We ran r²SCAN+rVV10 on a freestanding GaN thin film with (0001) orientation and 7 cation layers derived from the wurtzite structure (P63mc) (2×2 cell, 3 OH⁻ on the positive face and 3 H⁺ on the negative face, 1 In substituting Ga per 35 Å² cell, dopants in the outermost cation layer of the negative face) (remark: not checked against measurements) and found that its mean effective coordination number of In is 4.0, its mean bond length of In is 2.084 Å, its mean Bader charge of In is 1.58 e and its mean change in the bond vectors far from the dopants is 0.00 Å.